DFT results

According to DFT-LDA, a (111)-oriented In surface (space group Im3̄m, cubic) (8.8 Å film) has a WF of 4.07 eV. Measurements on In (I4/mmm) find a work function of 4.1 eV (approximate).
According to DFT (PBE), the (100) surface plane of chromium tantalum oxide CrTaO₄ (space group Cmmm, orthorhombic) (13.0 Å film) has a WF of 5.01 eV.